Relaxed structures from a DFT study of Mn substituting for Si at the coincidence interface of tetragonal MoSi2(110) with β-Si3N4(0001)

They can include metastable forms and reference structures, such as a clean host or a free molecule. Learned potentials proposed many of the starting structures, and made any amorphous part.

A periodic cell (MnMo18N32Si59, net moment 2.1 μB), relaxed in r2SCAN with the first 23 atoms held:
110
Lattice="6.7653 3.9183 0 -6.7868 3.9183 0 -1.0811 -1.0037 25.6823" pbc="T T T"
Si 0.941 5.972 0.062
Si -1.413 4.756 0.24
Mo -3.772 3.502 0.374
Si 0.759 0.897 0.512
Mo 5.305 3.437 0.501
Si 3.086 4.744 0.546
Mo 0.748 3.453 0.586
N -0.237 2.461 22.421
N 4.633 2.502 22.407
N -4.623 2.764 22.398
Si 1.504 2.248 22.485
Si 3.913 4.116 22.478
Si 1.093 5.274 22.542
N 2.167 3.876 22.606
N -2.298 1.153 23.783
N 2.047 1.276 23.806
Si -4.085 3.576 23.821
Si -1.153 2.476 23.9
N -2.33 3.887 23.904
Si -1.728 5.633 23.895
N 0.05 5.395 23.954
Si -2.576 1.001 25.525
Si 1.743 1.267 25.553
Si -0.369 0.162 2.647
Si -4.871 2.792 2.644
Si -2.629 4.087 2.563
Mo -2.618 1.489 2.729
Mo 1.906 1.465 2.723
Si -0.371 2.775 2.698
Si 4.164 2.764 2.653
Si 1.906 4.084 2.697
Mo -0.363 5.391 2.704
Si 0.8 0.808 4.905
Si -1.476 2.116 4.946
Si 3.046 2.11 4.929
Mo -3.73 3.423 4.936
Mo 5.298 3.42 4.94
Si -1.469 4.732 4.903
Si 3.046 4.734 4.915
Si 0.768 6.027 4.918
Mo 0.782 3.419 4.954
Si -0.333 0.13 7.202
Mo -2.585 1.444 7.174
Mo 1.933 1.448 7.164
Si -4.85 2.751 7.191
Si -0.32 2.76 7.198
Si 4.192 2.762 7.18
Si -2.595 4.058 7.193
Si 1.91 4.061 7.216
Mo -0.338 5.37 7.167
Si 0.813 0.779 9.42
Si -1.438 2.097 9.447
Si 3.068 2.096 9.426
Mo -3.707 3.395 9.386
Mo 0.801 3.405 9.402
Mo 5.315 3.387 9.412
Si -1.415 4.706 9.473
Si 3.039 4.706 9.465
Si 0.813 6.014 9.599
Mo 1.946 1.388 11.549
Si -0.314 0.196 11.582
Mo -2.599 1.393 11.565
Si -2.55 3.985 11.587
Mo -0.348 5.407 11.752
Si 4.165 2.603 11.934
Si 1.946 3.971 11.863
Mn -4.752 2.863 12.139
Si -0.433 2.645 12.231
N 4.72 2.574 13.736
Si 4.005 4.242 13.83
Si 1.526 2.176 13.883
N 2.18 3.877 13.857
Si 1.031 5.253 13.945
N -0.194 2.497 13.972
N -4.715 2.727 13.976
N -2.376 3.902 15.138
Si -1.687 5.524 15.185
N -2.315 1.073 15.326
N 1.983 1.37 15.347
Si -1.295 2.512 15.279
Si -4.12 3.675 15.27
N 0.047 5.295 15.359
Si 1.444 2.27 16.738
N -0.317 2.461 16.735
N 4.641 2.466 16.667
N -4.629 2.839 16.73
N 2.154 3.896 16.693
Si 3.919 4.085 16.716
Si 1.099 5.322 16.753
N -2.365 3.889 18.127
Si -1.653 5.513 18.119
N -2.336 1.007 18.159
N 1.928 1.4 18.17
Si -1.314 2.458 18.156
Si -4.127 3.702 18.15
N 0.111 5.339 18.185
Si 1.447 2.264 19.605
N -0.317 2.44 19.589
N 4.66 2.457 19.569
N -4.633 2.843 19.582
N 2.159 3.886 19.625
Si 3.924 4.073 19.595
Si 1.107 5.314 19.625
N -2.335 1.018 21.018
N 1.956 1.389 21.026
Si -1.296 2.453 21.03
Si -4.114 3.686 21.008
Si -1.643 5.51 21.013
N -2.353 3.883 21.065
N 0.116 5.316 21.068

A periodic cell (MnMo18N32Si59, net moment 1.4 μB), relaxed in r2SCAN with the first 23 atoms held:
110
Lattice="6.7653 3.9183 0 -6.7868 3.9183 0 -1.0811 -1.0037 25.6823" pbc="T T T"
Si 0.941 5.972 0.062
Si -1.413 4.756 0.24
Mo -3.772 3.502 0.374
Si 0.759 0.897 0.512
Mo 5.305 3.437 0.501
Si 3.086 4.744 0.546
Mo 0.748 3.453 0.586
N -0.237 2.461 22.421
N 4.633 2.502 22.407
N -4.623 2.764 22.398
Si 1.504 2.248 22.485
Si 3.913 4.116 22.478
Si 1.093 5.274 22.542
N 2.167 3.876 22.606
N -2.298 1.153 23.783
N 2.047 1.276 23.806
Si -4.085 3.576 23.821
Si -1.153 2.476 23.9
N -2.33 3.887 23.904
Si -1.728 5.633 23.895
N 0.05 5.395 23.954
Si -2.576 1.001 25.525
Si 1.743 1.267 25.553
Si -0.369 0.165 2.646
Si -4.87 2.795 2.641
Si -2.628 4.089 2.561
Mo -2.617 1.492 2.727
Mo 1.907 1.467 2.721
Si -0.37 2.778 2.697
Si 4.165 2.767 2.652
Si 1.906 4.086 2.696
Mo -0.362 5.394 2.701
Si 0.801 0.814 4.902
Si -1.476 2.12 4.943
Si 3.046 2.116 4.925
Mo -3.729 3.428 4.936
Mo 5.3 3.425 4.939
Si -1.469 4.736 4.899
Si 3.047 4.74 4.91
Si 0.768 6.031 4.912
Mo 0.783 3.424 4.952
Si -0.331 0.139 7.196
Mo -2.582 1.449 7.17
Mo 1.932 1.459 7.163
Si -4.846 2.758 7.176
Si -0.321 2.768 7.19
Si 4.195 2.773 7.176
Si -2.597 4.064 7.194
Si 1.916 4.067 7.217
Mo -0.336 5.376 7.17
Si 0.816 0.786 9.412
Si -1.442 2.101 9.436
Si 3.08 2.115 9.416
Mo -3.698 3.409 9.38
Mo 0.799 3.417 9.412
Mo 5.331 3.398 9.413
Si -1.435 4.712 9.472
Si 3.038 4.708 9.479
Si 0.807 6.001 9.551
Mo 1.947 1.454 11.514
Si -0.28 0.175 11.59
Mo -2.585 1.369 11.571
Si -2.585 3.979 11.605
Mo -0.334 5.391 11.729
Mn 1.932 4.032 11.899
Si 4.185 2.565 11.966
Si -0.425 2.688 12.204
Si -4.821 2.964 12.227
N 4.71 2.559 13.763
Si 4.003 4.221 13.84
Si 1.517 2.185 13.878
N 2.185 3.889 13.891
N -0.207 2.49 13.96
N -4.765 2.752 13.974
Si 1.018 5.243 13.96
N -2.389 3.891 15.136
Si -1.697 5.513 15.198
N -2.323 1.067 15.329
N 1.977 1.375 15.341
Si -1.3 2.501 15.271
Si -4.135 3.676 15.276
N 0.036 5.276 15.369
Si 1.437 2.267 16.736
N -0.323 2.456 16.73
N 4.635 2.459 16.675
N -4.641 2.835 16.73
N 2.149 3.892 16.702
Si 3.915 4.08 16.721
Si 1.092 5.313 16.761
N -2.371 3.885 18.126
Si -1.659 5.508 18.126
N -2.34 1.004 18.161
N 1.923 1.396 18.168
Si -1.318 2.454 18.155
Si -4.133 3.698 18.151
N 0.105 5.333 18.191
Si 1.444 2.261 19.605
N -0.32 2.438 19.587
N 4.656 2.454 19.572
N -4.636 2.84 19.582
N 2.157 3.883 19.627
Si 3.922 4.071 19.597
Si 1.104 5.311 19.629
N -2.336 1.017 21.018
N 1.954 1.387 21.025
Si -1.296 2.452 21.031
Si -4.115 3.685 21.008
Si -1.645 5.508 21.016
N -2.354 3.881 21.064
N 0.114 5.314 21.07

A periodic cell (MnMo18N32Si59, net moment 1.4 μB), relaxed in r2SCAN with the first 23 atoms held:
110
Lattice="6.7653 3.9183 0 -6.7868 3.9183 0 -1.0811 -1.0037 25.6823" pbc="T T T"
Si 0.941 5.972 0.062
Si -1.413 4.756 0.24
Mo -3.772 3.502 0.374
Si 0.759 0.897 0.512
Mo 5.305 3.437 0.501
Si 3.086 4.744 0.546
Mo 0.748 3.453 0.586
N -0.237 2.461 22.421
N 4.633 2.502 22.407
N -4.623 2.764 22.398
Si 1.504 2.248 22.485
Si 3.913 4.116 22.478
Si 1.093 5.274 22.542
N 2.167 3.876 22.606
N -2.298 1.153 23.783
N 2.047 1.276 23.806
Si -4.085 3.576 23.821
Si -1.153 2.476 23.9
N -2.33 3.887 23.904
Si -1.728 5.633 23.895
N 0.05 5.395 23.954
Si -2.576 1.001 25.525
Si 1.743 1.267 25.553
Si -0.353 0.157 2.639
Si -4.856 2.787 2.631
Si 4.179 2.758 2.646
Si -2.613 4.083 2.551
Mo -2.6 1.487 2.715
Mo 1.924 1.461 2.71
Si -0.355 2.768 2.691
Si 1.923 4.078 2.687
Mo -0.345 5.388 2.686
Si 0.828 0.801 4.887
Si -1.446 2.106 4.929
Si 3.075 2.103 4.91
Mo -3.701 3.415 4.915
Mo 0.81 3.41 4.935
Mo 5.327 3.41 4.922
Si -1.443 4.721 4.874
Si 3.077 4.724 4.897
Si 0.796 6.018 4.893
Mo -2.545 1.429 7.148
Mo 1.972 1.436 7.139
Si -4.805 2.739 7.146
Mo -0.296 5.358 7.139
Si -0.29 0.125 7.176
Si -0.284 2.748 7.176
Si 4.231 2.746 7.163
Si -2.558 4.047 7.168
Si 1.957 4.043 7.187
Mo -3.653 3.378 9.341
Si 0.88 0.771 9.412
Si -1.395 2.075 9.422
Si 3.141 2.094 9.418
Mo 0.85 3.371 9.368
Mo 5.372 3.374 9.381
Si -1.398 4.69 9.432
Si 0.862 5.984 9.423
Si 3.098 4.682 9.462
Mo 2.034 1.414 11.535
Si -0.221 0.125 11.56
Mo -2.546 1.34 11.576
Si -2.535 3.957 11.574
Mo -0.202 5.326 11.585
Si 1.998 3.933 11.903
Mn 4.427 2.565 12.109
Si -0.388 2.65 12.159
Si -4.746 2.92 12.249
Si 1.464 2.171 13.887
N -0.277 2.461 13.922
N 2.035 3.911 13.872
Si 3.828 4.235 13.916
Si 0.852 5.274 13.926
N 4.451 2.602 13.969
N -4.827 2.724 13.989
N -2.455 3.898 15.156
N 1.903 1.36 15.35
Si -1.364 2.515 15.264
Si -4.198 3.66 15.281
Si -1.8 5.533 15.275
N -2.41 1.103 15.363
N -0.059 5.304 15.387
Si 1.384 2.268 16.739
N -0.375 2.462 16.721
N -4.698 2.834 16.741
N 2.091 3.896 16.701
N 4.566 2.47 16.751
Si 3.856 4.093 16.752
Si 1.029 5.318 16.757
N -2.41 3.889 18.142
N -2.379 1.015 18.181
N 1.88 1.396 18.168
Si -1.356 2.461 18.158
Si -4.173 3.699 18.152
N 0.067 5.33 18.207
Si -1.697 5.511 18.163
Si 1.42 2.263 19.605
N -0.343 2.443 19.585
N 4.633 2.458 19.603
N -4.662 2.841 19.588
N 2.136 3.883 19.634
Si 3.9 4.074 19.613
Si 1.083 5.31 19.631
N -2.346 1.022 21.026
N 1.942 1.387 21.024
Si -1.306 2.454 21.034
Si -4.127 3.686 21.006
Si -1.652 5.504 21.026
N -2.364 3.881 21.072
N 0.105 5.31 21.08

A periodic cell (MnMo18N32Si59, net moment 0.9 μB), relaxed in r2SCAN with the first 23 atoms held:
110
Lattice="6.7653 3.9183 0 -6.7868 3.9183 0 -1.0811 -1.0037 25.6823" pbc="T T T"
Si 0.941 5.972 0.062
Si -1.413 4.756 0.24
Mo -3.772 3.502 0.374
Si 0.759 0.897 0.512
Mo 5.305 3.437 0.501
Si 3.086 4.744 0.546
Mo 0.748 3.453 0.586
N -0.237 2.461 22.421
N 4.633 2.502 22.407
N -4.623 2.764 22.398
Si 1.504 2.248 22.485
Si 3.913 4.116 22.478
Si 1.093 5.274 22.542
N 2.167 3.876 22.606
N -2.298 1.153 23.783
N 2.047 1.276 23.806
Si -4.085 3.576 23.821
Si -1.153 2.476 23.9
N -2.33 3.887 23.904
Si -1.728 5.633 23.895
N 0.05 5.395 23.954
Si -2.576 1.001 25.525
Si 1.743 1.267 25.553
Si -0.368 0.164 2.647
Si -4.87 2.794 2.642
Si -2.628 4.088 2.563
Mo -2.616 1.491 2.73
Mo 1.907 1.467 2.723
Si -0.368 2.778 2.7
Si 4.165 2.767 2.652
Si 1.907 4.086 2.697
Mo -0.361 5.394 2.704
Si 0.802 0.813 4.904
Si -1.473 2.12 4.947
Si 3.047 2.115 4.928
Mo -3.727 3.427 4.939
Mo 5.301 3.424 4.942
Si -1.467 4.736 4.9
Si 3.049 4.739 4.916
Si 0.769 6.03 4.916
Mo 0.783 3.424 4.956
Si -0.334 0.139 7.197
Mo -2.582 1.446 7.177
Mo 1.933 1.459 7.166
Si -4.846 2.76 7.179
Si -0.316 2.768 7.208
Si 4.198 2.767 7.178
Si -2.594 4.06 7.192
Si 1.917 4.066 7.216
Mo -0.332 5.376 7.178
Si 0.814 0.786 9.407
Si 3.081 2.106 9.414
Mo -3.699 3.406 9.377
Mo 0.794 3.415 9.442
Mo 5.319 3.394 9.418
Si -1.424 2.115 9.463
Si -1.429 4.707 9.476
Si 3.061 4.724 9.467
Si 0.801 6.013 9.55
Mo 1.933 1.455 11.511
Si -0.247 0.155 11.571
Mo -2.539 1.429 11.59
Si -2.623 4.018 11.618
Si 1.972 4.032 11.84
Mo -0.343 5.401 11.75
Si 4.165 2.591 11.928
Mn -0.421 2.712 12.181
Si -4.838 2.963 12.223
N 4.732 2.572 13.73
Si 4.012 4.234 13.837
Si 1.529 2.186 13.868
N 2.203 3.892 13.855
N -0.175 2.534 13.995
N -4.769 2.726 13.968
Si 1.006 5.217 13.954
N -2.395 3.895 15.137
Si -1.699 5.514 15.187
N -2.311 1.07 15.328
N 1.979 1.369 15.335
Si -1.298 2.514 15.277
Si -4.139 3.666 15.265
N 0.032 5.276 15.369
Si 1.437 2.265 16.73
N -0.323 2.46 16.738
N 4.634 2.461 16.667
N -4.642 2.833 16.725
N 2.15 3.892 16.69
Si 3.916 4.082 16.717
Si 1.09 5.312 16.757
Si -4.134 3.697 18.146
N -2.372 3.885 18.125
Si -1.66 5.509 18.12
N -2.342 1.004 18.159
N 1.922 1.396 18.164
Si -1.319 2.455 18.158
N 0.105 5.334 18.188
Si 1.443 2.261 19.602
N -0.321 2.437 19.589
N 4.655 2.454 19.569
N -4.637 2.84 19.58
N 2.155 3.883 19.624
Si 3.92 4.071 19.596
Si 1.103 5.311 19.627
N -2.337 1.017 21.017
N 1.954 1.388 21.024
Si -1.297 2.451 21.031
Si -4.116 3.685 21.006
Si -1.645 5.508 21.014
N -2.354 3.881 21.063
N 0.114 5.315 21.069

A periodic cell (MnMo18N32Si59, net moment 2.8 μB), relaxed in r2SCAN with the first 23 atoms held:
110
Lattice="6.7653 3.9183 0 -6.7868 3.9183 0 -1.0811 -1.0037 25.6823" pbc="T T T"
Si 0.941 5.972 0.062
Si -1.413 4.756 0.24
Mo -3.772 3.502 0.374
Si 0.759 0.897 0.512
Mo 5.305 3.437 0.501
Si 3.086 4.744 0.546
Mo 0.748 3.453 0.586
N -0.237 2.461 22.421
N 4.633 2.502 22.407
N -4.623 2.764 22.398
Si 1.504 2.248 22.485
Si 3.913 4.116 22.478
Si 1.093 5.274 22.542
N 2.167 3.876 22.606
N -2.298 1.153 23.783
N 2.047 1.276 23.806
Si -4.085 3.576 23.821
Si -1.153 2.476 23.9
N -2.33 3.887 23.904
Si -1.728 5.633 23.895
N 0.05 5.395 23.954
Si -2.576 1.001 25.525
Si 1.743 1.267 25.553
Si -2.65 4.105 2.572
Si -0.392 0.183 2.655
Mo -2.641 1.507 2.742
Mo 1.883 1.483 2.735
Si -4.893 2.812 2.65
Si -0.393 2.797 2.702
Si 4.143 2.787 2.662
Si 1.882 4.104 2.705
Mo -0.385 5.409 2.718
Si 0.758 0.847 4.918
Si 3.006 2.15 4.944
Si -1.508 4.769 4.913
Si 3.009 4.774 4.931
Si 0.728 6.063 4.932
Si -1.517 2.153 4.963
Mo -3.77 3.46 4.955
Mo 0.742 3.456 4.972
Mo 5.26 3.457 4.963
Si -0.393 0.187 7.229
Mo -2.641 1.499 7.206
Mo 1.874 1.502 7.186
Si -4.906 2.815 7.2
Si -0.382 2.807 7.22
Si 4.144 2.821 7.209
Si -2.655 4.112 7.209
Si 1.861 4.112 7.227
Mo -0.394 5.427 7.2
Si 3.01 2.178 9.405
Mo -3.778 3.479 9.413
Mo 0.731 3.479 9.413
Si 0.714 0.843 9.457
Mo 5.236 3.47 9.478
Si -1.486 4.76 9.482
Si 2.978 4.804 9.497
Si -1.517 2.138 9.553
Si 0.717 6.086 9.569
Mo 1.874 1.515 11.513
Si -2.648 4.11 11.587
Mo -2.778 1.555 11.686
Si 1.864 4.012 11.719
Si 4.125 2.655 11.836
Mo -0.356 5.427 11.764
Mn -0.476 0.323 12.086
Si -5 3.066 12.155
Si -0.503 2.873 12.278
N 4.83 2.618 13.702
N -4.5 2.636 13.824
Si 1.547 2.179 13.857
N 2.233 3.85 13.947
Si 4.008 4.205 13.869
Si 1.111 5.198 13.895
N -0.174 2.495 13.988
N -2.308 3.915 15.121
Si -4.041 3.647 15.217
Si -1.607 5.541 15.162
N -2.278 1.067 15.341
N 2 1.318 15.305
Si -1.253 2.502 15.297
N 0.132 5.336 15.313
N -2.096 6.374 16.65
Si 1.485 2.234 16.718
N -0.275 2.447 16.741
N -4.564 2.813 16.682
N 2.195 3.863 16.703
Si 3.957 4.07 16.723
Si 1.152 5.301 16.733
Si -4.089 3.68 18.127
N -2.328 3.875 18.112
Si -1.616 5.5 18.108
N -2.306 0.995 18.161
N 1.958 1.373 18.157
Si -1.28 2.443 18.159
N 0.15 5.331 18.16
Si 1.47 2.248 19.597
N -0.294 2.428 19.591
N 4.683 2.445 19.555
N -4.607 2.829 19.565
N 2.18 3.871 19.619
Si 3.945 4.062 19.594
Si 1.129 5.302 19.616
N -2.324 1.012 21.015
N 1.966 1.381 21.024
Si -1.285 2.447 21.028
Si -4.104 3.678 21.003
Si -1.634 5.506 21.012
N -2.342 3.877 21.056
N 0.128 5.313 21.057

A periodic cell (MnMo18N32Si59, net moment 1.1 μB), relaxed in r2SCAN with the first 23 atoms held:
110
Lattice="6.7653 3.9183 0 -6.7868 3.9183 0 -1.0811 -1.0037 25.6823" pbc="T T T"
Si 0.941 5.972 0.062
Si -1.413 4.756 0.24
Mo -3.772 3.502 0.374
Si 0.759 0.897 0.512
Mo 5.305 3.437 0.501
Si 3.086 4.744 0.546
Mo 0.748 3.453 0.586
N -0.237 2.461 22.421
N 4.633 2.502 22.407
N -4.623 2.764 22.398
Si 1.504 2.248 22.485
Si 3.913 4.116 22.478
Si 1.093 5.274 22.542
N 2.167 3.876 22.606
N -2.298 1.153 23.783
N 2.047 1.276 23.806
Si -4.085 3.576 23.821
Si -1.153 2.476 23.9
N -2.33 3.887 23.904
Si -1.728 5.633 23.895
N 0.05 5.395 23.954
Si -2.576 1.001 25.525
Si 1.743 1.267 25.553
Si -2.618 4.085 2.545
Si -0.358 0.159 2.633
Si -4.86 2.79 2.623
Si 4.172 2.76 2.635
Mo -2.604 1.488 2.708
Mo 1.919 1.464 2.703
Si -0.362 2.77 2.682
Si 1.918 4.082 2.681
Mo -0.351 5.39 2.676
Si 0.818 0.806 4.872
Si -1.455 2.109 4.916
Si 3.064 2.107 4.897
Mo -3.711 3.419 4.902
Mo 0.799 3.414 4.923
Mo 5.318 3.413 4.91
Si -1.455 4.723 4.854
Si 3.068 4.729 4.882
Si 0.786 6.022 4.875
Mo -2.561 1.44 7.133
Mo 1.96 1.44 7.125
Si -4.812 2.752 7.125
Si 4.216 2.75 7.135
Mo -0.313 5.359 7.119
Si -0.303 0.13 7.158
Si -0.302 2.749 7.163
Si -2.577 4.046 7.155
Si 1.945 4.053 7.16
Mo 0.841 3.384 9.324
Mo 5.388 3.371 9.329
Si 0.861 5.993 9.335
Si 0.843 0.792 9.406
Si -1.431 2.079 9.432
Si 3.115 2.079 9.371
Mo -3.687 3.368 9.363
Si -1.409 4.69 9.395
Si 3.096 4.655 9.427
Si -0.244 0.076 11.537
Mo 1.979 1.456 11.517
Mo -0.133 5.303 11.53
Mo -2.574 1.264 11.572
Mn -2.442 3.987 11.641
Si 1.959 3.924 11.919
Si -0.428 2.592 12.245
Si -4.742 2.991 12.235
Si 4.522 2.487 12.295
Si 1.493 2.174 13.907
N 2.048 3.924 13.88
Si 3.83 4.279 13.947
Si 0.861 5.3 13.904
N -0.24 2.426 13.983
N 4.461 2.649 14.033
N -4.801 2.741 13.975
N -2.428 3.912 15.152
Si -1.341 2.522 15.299
Si -4.173 3.666 15.284
Si -1.78 5.548 15.307
N -2.415 1.136 15.396
N 1.94 1.366 15.369
N -0.038 5.321 15.38
N -0.356 2.469 16.748
N -4.681 2.839 16.741
N 2.105 3.899 16.712
Si 1.404 2.27 16.753
N 4.585 2.483 16.773
Si 3.866 4.104 16.771
Si 1.044 5.323 16.755
N -2.398 3.893 18.147
N -2.37 1.022 18.198
N 1.893 1.397 18.18
Si -1.344 2.466 18.175
Si -4.162 3.701 18.157
N 0.081 5.334 18.207
Si -1.683 5.516 18.177
Si 1.429 2.264 19.614
N -0.334 2.446 19.598
N 4.642 2.461 19.612
N -4.653 2.841 19.59
N 2.144 3.884 19.64
Si 3.906 4.075 19.622
Si 1.092 5.311 19.633
N -2.343 1.025 21.032
N 1.947 1.387 21.028
Si -1.304 2.455 21.039
Si -4.123 3.686 21.009
Si -1.647 5.504 21.031
N -2.361 3.882 21.074
N 0.109 5.311 21.079

A slab (MnMo18N32Si59, net moment 2.6 μB), relaxed in r2SCAN with the first 23 atoms held:
110
Lattice="6.7653 3.9183 0 -6.7868 3.9183 0 0 0 36.77" pbc="T T F"
N -0.237 2.461 15.292
N -4.623 2.764 15.269
Si 3.913 4.116 15.349
N -2.154 6.42 15.278
Si 1.504 2.248 15.356
Si 1.093 5.274 15.412
N 2.167 3.876 15.477
N 2.047 1.276 16.677
Si -4.085 3.576 16.692
N 4.467 5.071 16.654
Si -1.153 2.476 16.771
N -2.33 3.887 16.775
N 0.05 5.395 16.824
Si -1.728 5.633 16.766
Si 1.743 1.267 18.424
Si 4.189 4.919 18.395
Si -0.14 4.968 18.615
Si -2.494 3.752 18.793
Mo 1.912 6.416 18.927
Mo -0.333 2.449 19.139
Si 2.005 3.74 19.099
Si 6.443 3.812 19.066
Mo -2.563 6.351 19.054
N 2.169 3.866 6.498
N -0.301 2.463 6.699
N -4.592 2.794 6.7
N -2.16 6.348 6.704
Si 1.282 2.416 6.935
Si 3.868 3.821 6.936
Si 1.354 5.357 6.942
Si -1.312 2.446 8.046
Si -4.104 3.682 8.044
Si -1.638 5.479 8.048
N 1.977 1.416 8.137
N -2.352 3.868 8.073
N 4.381 4.925 8.138
N 0.143 5.255 8.146
N 2.169 3.866 9.544
Si 1.424 2.24 9.604
N -0.336 2.396 9.563
N -4.634 2.862 9.564
Si 3.951 4.034 9.604
Si 1.13 5.324 9.615
N -2.081 6.352 9.566
N 1.94 1.386 11.025
Si -1.308 2.441 11.002
Si -4.111 3.686 10.998
N -2.352 3.87 11.017
N 4.431 4.91 11.022
N 0.135 5.306 11.041
Si -1.632 5.486 11.004
N -0.31 2.424 12.444
N -4.625 2.833 12.44
N -2.109 6.363 12.444
Si 1.453 2.251 12.467
N 2.172 3.87 12.489
Si 3.936 4.058 12.466
Si 1.123 5.3 12.49
N 1.958 1.383 13.893
Si -1.289 2.448 13.892
Si -4.109 3.679 13.872
N -2.347 3.876 13.938
N 4.435 4.931 13.885
N 0.124 5.307 13.933
Si -1.637 5.502 13.889
Si -3.726 3.095 21.124
Si 5.299 3.09 21.208
Si -3.716 5.695 21.211
Si 0.8 5.722 21.201
Mo 0.81 0.474 21.288
Si -1.465 1.788 21.256
Si 0.808 3.095 21.255
Mo -1.459 4.401 21.27
Mo 3.051 4.417 21.293
Si 1.937 1.136 23.498
Mo -0.323 2.441 23.525
Mo 4.192 2.445 23.517
Si -2.575 3.757 23.457
Si 1.944 3.759 23.474
Si 6.461 3.755 23.47
Si -0.34 5.051 23.479
Si 4.181 5.055 23.512
Mo 1.929 6.365 23.509
Si -3.715 3.095 25.744
Mo 0.815 0.484 25.757
Si -1.438 1.799 25.771
Si 3.073 1.796 25.76
Si 0.804 3.097 25.765
Si 5.32 3.095 25.752
Mo -1.455 4.407 25.754
Mo 3.057 4.401 25.762
Si 0.804 5.711 25.752
Mo -0.332 2.439 27.995
Mo 4.2 2.445 27.99
Si -2.576 3.762 28.028
Si 6.465 3.752 28.03
Si 4.187 5.056 28.03
Mo 1.929 6.366 27.988
Si 1.923 1.147 28.054
Si 1.941 3.755 28.077
Si -0.331 5.037 28.052
Si -3.719 3.092 30.24
Si 5.315 3.09 30.241
Mo -5.961 4.364 30.197
Mo -1.484 4.434 30.197
Mo 3.097 4.424 30.196
Si -1.388 1.828 30.3
Si 3.075 1.825 30.283
Si 0.83 5.699 30.28
Mn 0.82 3.104 30.534

A slab (MnMo18N32Si59, net moment 3.2 μB), relaxed in r2SCAN with the first 23 atoms held:
110
Lattice="6.7653 3.9183 0 -6.7868 3.9183 0 0 0 36.77" pbc="T T F"
N -0.237 2.461 15.292
N -4.623 2.764 15.269
Si 3.913 4.116 15.349
N -2.154 6.42 15.278
Si 1.504 2.248 15.356
Si 1.093 5.274 15.412
N 2.167 3.876 15.477
N 2.047 1.276 16.677
Si -4.085 3.576 16.692
N 4.467 5.071 16.654
Si -1.153 2.476 16.771
N -2.33 3.887 16.775
N 0.05 5.395 16.824
Si -1.728 5.633 16.766
Si 1.743 1.267 18.424
Si 4.189 4.919 18.395
Si -0.14 4.968 18.615
Si -2.494 3.752 18.793
Mo 1.912 6.416 18.927
Mo -0.333 2.449 19.139
Si 2.005 3.74 19.099
Si 6.443 3.812 19.066
Mo -2.563 6.351 19.054
N 2.17 3.866 6.498
N -0.301 2.463 6.699
N -4.592 2.795 6.699
N -2.16 6.348 6.703
Si 1.283 2.416 6.935
Si 3.869 3.822 6.936
Si 1.354 5.357 6.942
Si -1.312 2.446 8.046
Si -4.104 3.682 8.044
Si -1.638 5.479 8.048
N 1.977 1.416 8.137
N -2.352 3.869 8.073
N 4.381 4.925 8.137
N 0.143 5.255 8.146
N 2.169 3.866 9.544
Si 1.424 2.24 9.604
N -0.336 2.396 9.563
N -4.634 2.862 9.563
Si 3.951 4.034 9.604
Si 1.13 5.324 9.615
N -2.08 6.352 9.566
N 1.94 1.386 11.025
Si -1.308 2.441 11.002
Si -4.111 3.687 10.997
N -2.352 3.87 11.017
N 4.431 4.91 11.022
N 0.136 5.306 11.041
Si -1.631 5.486 11.004
N -0.31 2.424 12.444
N -4.625 2.833 12.44
N -2.109 6.363 12.444
Si 1.453 2.251 12.467
N 2.172 3.87 12.489
Si 3.936 4.058 12.466
Si 1.123 5.301 12.49
N 1.958 1.383 13.893
Si -1.289 2.448 13.892
Si -4.109 3.679 13.871
N -2.347 3.876 13.938
N 4.435 4.931 13.885
N 0.124 5.307 13.933
Si -1.637 5.502 13.889
Si -3.727 3.096 21.124
Si 5.299 3.09 21.208
Si -3.717 5.694 21.212
Si 0.799 5.722 21.202
Mo 0.809 0.475 21.288
Si -1.464 1.79 21.256
Si 0.807 3.095 21.254
Mo -1.46 4.401 21.27
Mo 3.05 4.418 21.291
Si 1.938 1.135 23.501
Mo -0.322 2.443 23.527
Mo 4.19 2.445 23.513
Si -2.578 3.759 23.456
Si 1.94 3.757 23.472
Si 6.462 3.751 23.469
Si -0.341 5.052 23.482
Si 4.182 5.056 23.502
Mo 1.928 6.364 23.505
Si -3.714 3.1 25.742
Mo -1.464 4.407 25.75
Mo 3.074 4.41 25.738
Mo 0.812 0.475 25.753
Si -1.445 1.794 25.762
Si 3.066 1.814 25.778
Si 0.799 3.094 25.784
Si 5.326 3.092 25.751
Si 0.817 5.696 25.77
Si 1.912 1.144 28.033
Mo -0.382 2.408 28.023
Si 6.464 3.744 28.042
Si -2.581 3.762 28.041
Si -0.336 5.025 28.032
Si 4.138 5.025 28.024
Mo -2.545 6.342 28.007
Mo 1.934 6.409 28.004
Mn 1.902 3.73 28.061
Si 3.075 1.827 30.231
Mo -5.972 4.384 30.212
Mo -1.471 4.41 30.213
Mo 3.076 4.41 30.226
Si 0.833 5.702 30.232
Si -1.432 1.804 30.274
Si -3.737 3.087 30.275
Si 0.774 3.072 30.27
Si -1.477 6.986 30.276
